Relaxed structures from a DFT study of an adlayer of NH2 on Al/Cu-terminated θ-CuAl2(101)

They can include metastable forms and reference structures, such as a clean host or a free molecule. Learned potentials proposed many of the starting structures, and made any amorphous part.

A slab (Al48Cu24H38N19), relaxed in rev-vdW-DF2 with the first 30 atoms held:
129
Lattice="12.0884 0 0 -3.0221 11.6434 0 0 0 22.5" pbc="T T F"
Al 3.979 2.763 6
Al 10.023 2.763 6
Al 0.957 6.644 6
Al 7.001 6.644 6
Al -2.065 10.525 6
Al 3.979 10.525 6
Cu 0 1.254 6.348
Cu 6.044 1.254 6.348
Cu 3.022 5.135 6.348
Cu 9.066 5.135 6.348
Cu 0 9.016 6.348
Cu 6.044 9.016 6.348
Al 0.957 3.626 6.696
Al 7.001 3.626 6.696
Al 3.979 7.507 6.696
Al 10.023 7.507 6.696
Al 0.957 11.388 6.696
Al 7.001 11.388 6.696
Al 2.065 1.235 7.896
Al 8.11 1.235 7.896
Al -0.957 5.116 7.896
Al 5.088 5.116 7.896
Al 2.065 8.997 7.896
Al 8.11 8.997 7.896
Cu 3.022 3.607 8.244
Cu 9.066 3.607 8.244
Cu 0 7.488 8.244
Cu 6.044 7.488 8.244
Cu 3.022 11.369 8.244
Cu 9.066 11.369 8.244
Al 5.133 2.106 8.522
Al 11.182 2.253 8.464
Al -0.99 9.773 8.536
Al 4.975 9.772 8.53
Al 1.999 5.981 8.563
Al 8.088 5.988 8.598
Al 6.864 11.245 9.607
Al 1.109 11.223 9.701
Al 7.068 3.571 9.814
Al 10.084 7.481 9.768
Al 3.891 7.455 9.876
Al 1.087 3.564 9.967
Cu -1.242 11.601 10.112
Cu 3.307 1.954 10.225
Cu -0.097 5.827 10.18
Cu 5.968 5.976 10.235
Cu 3.14 9.868 10.176
Cu 9.197 2.022 10.263
Al 4.133 4.332 10.318
Cu 8.981 9.888 10.258
Al 7.004 0.646 10.406
Al 9.868 4.509 10.375
Al 6.96 8.381 10.438
Al 11.793 1.092 10.736
Al 1.954 6.002 11.414
Al 7.965 5.829 11.645
Cu 9.162 8.1 11.884
H -0.437 9.77 11.893
Al 5.019 1.591 11.992
Cu 9.995 0.342 12.081
Al 1.872 1.369 12.149
Cu 5.998 4.391 12.097
Al -0.302 7.384 12.089
N 6.065 8.783 12.143
Al 4.668 10.081 12.104
Cu 2.706 3.594 12.151
Al 1.887 10.032 12.195
Cu 4.156 5.907 12.321
H -0.819 4.7 12.527
H 5.715 7.88 12.515
N 0.192 9.212 12.504
Al 9.777 2.696 12.609
H 6.805 9.112 12.781
H -1.731 10.766 13.014
H 3.41 8.219 13.129
N 4.75 0.037 13.23
N 5.889 2.753 13.209
N -0.916 3.947 13.232
N 8.32 6.878 13.24
N 3.287 9.241 13.282
N 5.417 11.357 13.269
H 7.962 0.606 13.434
N 1.383 0.02 13.514
H 6.865 2.534 13.502
H -0.082 9.39 13.491
Al 0.881 3.461 13.75
H 7.495 7.248 13.741
H 3.878 0.064 13.77
H 5.501 0.13 13.927
H 8.807 6.306 13.938
Al 11.62 0.504 13.967
H 10.656 4.319 14.042
N -0.799 7.012 13.989
N 8.699 2.7 14.121
H 5.354 2.938 14.063
H -1.013 6.015 14.068
H -1.725 7.469 14.054
Al 2.524 5.496 14.178
H 5.847 11.083 14.164
H 3.397 9.461 14.28
H -1.094 11.46 14.364
H 8.28 3.56 14.512
Al 5.425 5.776 14.555
H 2.239 7.922 14.575
H 5.222 8.353 14.787
H 8.862 2.031 14.877
N 0.162 2.091 15.006
N 5.697 7.52 15.127
H 7.703 10.05 15.12
N 1.957 7.144 15.185
N 6.906 4.933 15.35
N 7.939 11.03 15.283
H 3.925 3.906 15.509
N 3.881 4.931 15.496
H -0.605 2.503 15.554
Al 0.122 7.457 15.621
H 0.853 1.776 15.7
N -0.232 9.276 15.715
H -1.218 9.536 15.821
H 6.728 4.096 15.91
H 7.479 5.55 15.933
H 2.561 7.233 16.012
H 6.097 7.721 16.046
H 8.127 11.151 16.278
H 0.28 9.827 16.408
H 3.779 5.217 16.478
N -0.318 6.376 17.004
H 0 5.416 17.117
H -0.996 6.595 17.73
